Hf4ZrMn5 (No. 123) (↑↓↑↓ spin stacking of (110) planes) was studied in PBEsol (remark: doubtful), where its electronic DOS in a window of about ±0.4 eV centered on the Fermi energy equals 1.478 states/eV per atom.
Within SG4, AgLi2IrH6 (No. 164) (remark: without LO-TO splitting) is found to have a highest Γ-point phonon frequency of 2042 cm^-1.
Within rev-vdW-DF2, BaZnSb2 (No. 129) (+2.4% isotropic strain within the (001) plane) (remark: doubtful) is found to have an electronic DOS in a window of about ±0.2 eV centered on the Fermi energy of 0.200 states/eV per atom.
Na2LaYS4 (P2/m) was studied in PBEsol, where its volume equals 23.4 Å³/atom.
Within HSE06, Ag2InSbSe4 (No. 22) is found to have an electronic DOS in a window of about ±0.4 eV centered on the Fermi energy of 0.173 states/eV per atom.
Ta4InGa (C2/m) (+2% biaxial strain in the (001) plane) was studied in r²SCAN, where its longest In bond length in the first coordination shell equals 3.009 angstrom and its out-of-plane strain ε_⊥ for the (001) orientation equals -2.619 %.
WAlSe4 (No. 47) was studied in vdW-DF2, where its electronic DOS in a window of about ±0.4 eV centered on the Fermi energy equals 0.587 states/eV per atom.
Within PBEsol, MnAl12 (No. 204) (-1.5% isotropic strain within the (001) plane) is found to have a volume of 15.4 Å³/atom.
Within PET-OMAD-S (machine-learned potential), TiPt3Au2 (No. 65) is found to have an E_f of -0.51 eV atom⁻¹.
Within r²SCAN, Ti3Ru2Cu (No. 123) (ε_[001] = +1.6%, uniaxial) is found to have a volume of 14.5 Å³/atom.
LuCuO2 (No. 166) was studied in PBEsol, where its computed E_g^dir equals 2.687 eV.
Within MACE-MPA-0 (machine-learned potential), HfIrSi (P-62m) is found to have a bulk modulus K of 230 GPa.
Within PBEsol+DMFT, BaMnOsO6 (P312) is found to have a max. long-lived d moment (PM state) of 2.846 μ_B and a maximum short-time (τ = 0) d-shell moment of 3.081 μ_B.
TiNi2Al (No. 123) was studied in HSEsol, where its frequency of the lowest Γ-point optical mode (negative values denote imaginary frequencies) equals 151.1 cm^-1.
Within PBEsol, Fe5Ni7 (No. 65) is found to have a bulk modulus K of 212 GPa.
Within HSE06@PBE, ZnPbSn2O6 (No. 146) is found to have a computed E_g^dir of 3.335 eV.
Within OFR2, CaGe2S3 (No. 164) is found to have a volume of 20.5 Å³/atom.
SnCd4SeTe4 (No. 139) (in the unit cell of SnGe4SeTe4) was studied in r²SCAN, where its ⟨d_NN⟩ equals 2.960 angstrom and its average Cd-site bond length (6 nearest neighbors) equals 2.993 angstrom.
zinc-blende CdS (No. 216) (ε_[110] = +1%, uniaxial) was studied in Stillinger-Weber (force field), where its strain energy per atom equals 0.799 meV/atom and its axial stress under uniaxial loading (tensile positive) equals 1.027 GPa.
Within r²SCAN, Hg3SeTe2 (Cc) is found to have a D_calc of 7.729 g/cm^3, a ⟨d_NN⟩ of 2.743 angstrom, a lattice parameter a of 7.894 angstrom, a b of 13.69 angstrom, a unit-cell edge length c of 7.892 angstrom and an angle between the a and c axes of the conventional cell of 109.4 °.
Within rMS-RPBEl, ScPt5P (No. 123) is found to have an E_f of -0.86 eV atom⁻¹.
Within LDA, Zr3Se2 (No. 139) is found to have an electronic DOS in a window of about ±0.2 eV centered on the Fermi energy of 0.438 states/eV per atom.
Within r²SCAN, Y12AlSn3 (No. 123) (applied [110]–[001] shear of +2.25%) is found to have an electronic DOS in a window of about ±0.4 eV centered on the Fermi energy of 1.269 states/eV per atom, a strain energy per atom of 1.498 meV/atom and a tangential stress of 0.750 GPa.
Ga2RuIr (Fm-3m) was studied in r²SCAN+rVV10 (remark: doubtful), where its Fermi-surface average of v_F equals 8.747 10⁵ m/s.